Calculated properties

Compound  Case  Theory  Remark  Result
a-InZnO (In:Zn = 5:1)  O atom (bonded to 4 In; 3.64 Å from the defect) at an O vacancy with one H 3.4 Å away (charge -1; as H on metal; the missing O was bonded to 3 In and 1 Zn; the metals nearest to the vacant site are In at 1.7 Å, In at 2.0 Å, In at 2.4 Å, In at 2.5 Å and Zn at 3.7 Å)  LAK on r2SCAN geometries  such values missed their lab check; a learned potential made the glass; the structure isn't a minimum in HSE06; it may ionize in a larger cell; metals trap two of the electrons, and in HSE06 such forms are almost never as stable as charge +1  NQCC C_Q for ¹⁷O -1.78 MHz
In-Ga-Zn oxide (amorphous, 5:1:3 metal atomic ratio)  O atom (bonded to 1 In, 1 Ga and 2 Zn; 3.21 Å from the defect) at an O vacancy (charge 0; the missing O was bonded to 2 In and 2 Zn; nearest metals Zn at 1.6 Å, Zn at 1.7 Å, In at 2.0 Å, In at 2.3 Å and Ga at 3.3 Å)  r2SCAN meta-GGA  such values missed their lab check; a learned potential made the glass; the structure isn't a minimum in HSE06  NQCC C_Q for ¹⁷O -2.85 MHz; quadrupole asymmetry parameter η 0.43
a-InGaO (In:Ga = 1:1)  O atom (bonded to 3 In; 2.74 Å from the defect) at an O vacancy with one H 3.4 Å away (charge -1; as H on metal; the missing O was bonded to 3 In and 1 Ga; the metals nearest to the vacant site are In at 1.5 Å, In at 2.0 Å, Ga at 2.2 Å, In at 3.3 Å and Ga at 3.6 Å)  HSE06 on r2SCAN geometries  such values missed their lab check; a learned potential made the glass; metals trap two of the electrons, and in HSE06 such forms are almost never as stable as charge +1  NQCC C_Q for ¹⁷O 5.24 MHz
In-Ga-Zn oxide (amorphous, 3:1:1 metal atomic ratio)  O atom (bonded to 3 In; to 4 In without the defect; 2.68 Å from the defect) at an O vacancy holding one H (charge -1; as H on metal; the missing O was bonded to 2 In and 2 Zn; nearest metals Zn at 1.7 Å, In at 2.2 Å, Zn at 2.3 Å, In at 2.6 Å and Zn at 3.7 Å)  LAK on r2SCAN geometries  such values missed their lab check; a learned potential made the glass; it may ionize in a larger cell; metals trap two of the electrons, and in HSE06 such forms are almost never as stable as charge +1  NQCC C_Q for ¹⁷O 5.45 MHz
a-GaZnO (Ga:Zn = 5:1)  O atom (bonded to 3 Ga; 3.38 Å from the defect) at interstitial H (charge -1; as a hydroxyl; nearest metals Ga at 2.5 Å, Zn at 2.5 Å, Ga at 2.6 Å, Ga at 2.7 Å and Ga at 2.9 Å)  LAK on r2SCAN geometries  such values missed their lab check; a learned potential made the glass; metals trap two of the electrons  NQCC C_Q for ¹⁷O 5.98 MHz
a-GaZnO (Ga:Zn = 2:1)  O atom (bonded to 1 Ga and 3 Zn; to 1 Ga and 2 Zn without the defect; 2.87 Å from the defect) at interstitial H (charge -1; as H on metal; nearest metals Ga at 1.6 Å, Zn at 1.8 Å, Ga at 2.9 Å, Ga at 3.2 Å and Zn at 3.2 Å)  r2SCAN meta-GGA  such values missed their lab check; a learned potential made the glass; usually not the lowest form at this charge; the sign means little, as η is near 1  NQCC C_Q for ¹⁷O 3.10 MHz; quadrupole asymmetry parameter η 0.99
amorphous In-Ga oxide (In:Ga = 1:2)  O atom (bonded to 1 In and 2 Ga; 3.48 Å from the defect) (the higher in coupling of 2 such) at an O vacancy (charge 0; the missing O was bonded to 3 Ga; nearest metals Ga at 1.6 Å, Ga at 2.0 Å, Ga at 2.1 Å, In at 3.3 Å and Ga at 3.4 Å)  HSE06 on r2SCAN geometries  such values missed their lab check; a learned potential made the glass; includes a lasting rearrangement of the glass  NQCC C_Q for ¹⁷O 4.43 MHz
In-Ga-Zn oxide (amorphous, 2:1:3 metal atomic ratio)  O atom (bonded to 2 In, 1 Ga and 1 Zn; to 2 In, 1 Ga and 2 Zn without the defect; 2.90 Å from the defect) at an O vacancy (charge 0; the missing O was bonded to 3 In and 1 Zn; nearest metals Zn at 1.9 Å, In at 1.9 Å, In at 2.1 Å, In at 2.3 Å and Ga at 3.3 Å)  HSE06 on r2SCAN geometries  such values missed their lab check; a learned potential made the glass  NQCC C_Q for ¹⁷O -2.29 MHz
a-InZnO (In:Zn = 1:2)  O atom (bonded to 4 Zn; 3.79 Å from the defect) at interstitial H (charge -1; as a hydroxyl; nearest metals Zn at 2.5 Å, Zn at 2.6 Å, Zn at 2.6 Å, In at 2.7 Å and In at 2.7 Å)  r2SCAN meta-GGA  such values missed their lab check; a learned potential made the glass; it may ionize in a larger cell; metals trap two of the electrons, and in HSE06 such forms are almost never as stable as charge +1; includes a lasting rearrangement of the glass; the sign means little, as η is near 1  NQCC C_Q for ¹⁷O -2.60 MHz; quadrupole asymmetry parameter η 1
a-InGaO (In:Ga = 2:1)  O atom (bonded to 3 In and 1 Ga; 2.29 Å from the defect) at an O vacancy with one H 2.8 Å away (charge -1; as H on metal; the missing O was bonded to 2 In and 2 Ga; the metals nearest to the vacant site are In at 1.8 Å, Ga at 1.9 Å, In at 2.2 Å, Ga at 2.5 Å and Ga at 3.6 Å)  HSE06 on r2SCAN geometries  such values missed their lab check; a learned potential made the glass; metals trap two of the electrons, and in HSE06 such forms are almost never as stable as charge +1; includes a lasting rearrangement of the glass; the sign means little, as η is near 1  NQCC C_Q for ¹⁷O 4.00 MHz
amorphous Ga-Zn oxide (Ga:Zn = 1:2)  O atom (bonded to 2 Ga and 2 Zn; 3.32 Å from the defect) at an O vacancy holding one H (charge -1; as H on metal; the missing O was bonded to 2 Ga and 1 Zn; nearest metals Zn at 1.8 Å, Ga at 1.9 Å, Ga at 2.1 Å, Zn at 2.7 Å and Ga at 3.4 Å)  r2SCAN meta-GGA  such values missed their lab check; a learned potential made the glass; metals trap two of the electrons, and in HSE06 such forms are almost never as stable as charge +1  NQCC C_Q for ¹⁷O -1.60 MHz; quadrupole asymmetry parameter η 0.42
In-Ga-Zn oxide (amorphous, 3:2:1 metal atomic ratio)  O atom (bonded to 3 In and 1 Ga; 3.30 Å from the defect) at interstitial H (charge -1; as a hydroxyl; nearest metals Ga at 2.4 Å, In at 2.7 Å, Ga at 2.8 Å, Ga at 3.0 Å and Ga at 3.0 Å)  LAK on r2SCAN geometries  such values missed their lab check; a learned potential made the glass; metals trap two of the electrons, and in HSE06 such forms are almost never as stable as charge +1  NQCC C_Q for ¹⁷O 2.30 MHz